DFT results

[Mn(C5H7O2)(H2O)4]+ in water, octahedral, sextet, ligand bound by 2 carbonyl O; ligand, in any protonation state: acetylacetonate by ωB97M-V/SMD//B3LYP-D4 with no outer waters → lowest Wiberg bond order from Mn to the ligand's carbonyl O 0.20, highest Wiberg bond order from Mn to the ligand's carbonyl O 0.21, lowest Wiberg bond order from Mn to water 0.13, highest Wiberg bond order from Mn to water 0.14